First-principles data

Crystal & Space group & Case & Theory & Remark & Result \\
\hline
Hf$_{8}$AgNdCa$_{2}$Ba$_{4}$O$_{24}$ & Pmm2, no. 25 & - & DFT-r2SCAN & - & formation energy per atom -3.5 eV atom⁻¹ \\
MnNi4Ga3 & R-3m & - & DFT-r2SCAN & - & ρ$_{calc}$ 8.64 g/cc; signed distance to the hull of all other phases (positive above) 26 meV/atom; crystal binding energy relative to isolated atoms 4.17 eV atom⁻¹; DOS(E$_{F}$) 0.44 per eV per atom \\
Al$_{3}$Cu$_{2}$ & P6$_{3}$/mmc, no. 194 & - & DFT-r2SCAN & - & compression modulus 105 GPa \\
InAuZn$_{2}$Te$_{4}$ & Pc, no. 7 & - & r²SCAN+rVV10 & - & formation energy per atom -0.4 eV atom⁻¹ \\
Al$_{4}$CdAs$_{4}$S & R3m, no. 160 & - & DFT-r2SCAN & - & lattice contribution to the thermal conductivity at 300 K, maximized over direction (Boltzmann equation, r2SCAN functional) 25.34 W/(m·K) \\
Pt$_{3}$PdLa$_{2}$Li$_{2}$O$_{8}$ & Pmm2, no. 25 & - & DFT-HSE06 & - & computed energy band gap 0.6 eV \\
MgAs$_{2}$Te$_{4}$ & R$\bar{3}$m, no. 166 & carriers: holes, per-atom: 0.1 & DFT-r2SCAN & - & superconducting T$_{c}$ at 0.1 holes/atom (r2SCAN) 1.1 K; r2SCAN superconducting transition temperature from anisotropic theory with 0.1 holes per atom 1.3 K; λ (r2SCAN, 0.1 holes/atom) 0.48; r2SCAN logarithmically averaged phonon energy ħω_log at a doping of 0.1 holes per atom 9.8 meV \\
tetragonal yttrium oxychloride & P4/nmm, no. 129 & - & DFT-r2SCAN & - & ρ$_{calc}$ 4.59 g/cc; signed distance to the hull of all other phases (positive above) 17 meV/atom; crystal binding energy relative to isolated atoms 6.18 eV atom⁻¹ \\
NiSr$_{2}$H$_{4}$ & Pnma, no. 62 & - & DFT-r2SCAN & - & formation energy per atom -0.6 eV atom⁻¹ \\
(111)-oriented Co$_{6}$Zr$_{2}$B surface & Fm$\bar{3}$m, no. 225 & - & DFT-r2SCAN & - & E$_{surf}$ 2.4 J m⁻² \\
NbZr$_{2}$Sc$_{5}$P$_{8}$ & R3m, no. 160 & - & DFT-r2SCAN & - & total magnetic moment per atom 0.0 μ_B/atom \\
CeBaSb$_{2}$ & R$\bar{3}$m, no. 166 & - & DFT-HSE06 & - & computed energy band gap 0.6 eV \\
Pt$_{3}$MgO$_{6}$ & Cmmm, no. 65 & - & DFT-r2SCAN & - & total magnetic moment per atom 0.0 μ_B/atom \\
Al$_{15}$HfTb$_{4}$ & R$\bar{3}$m, no. 166 & - & DFT-r2SCAN & 4f moments left out & total magnetic moment per atom 0.0 μ_B/atom \\
CaMg(TeO3)2 & P21/c & - & a fit to the RPA's screening (on r²SCAN's bands) & - & screening wave vector 1.38 Å⁻¹ \\
VPbO$_{3}$ & P4mm, no. 99 & double counting: following, bands: r2scan, kelvin: 600, wavelength: 633 & r²SCAN+DMFT at 600 K with no U on the anions, paramagnetic, at long wavelengths & - & n(ω→0) from DMFT 2.58 \\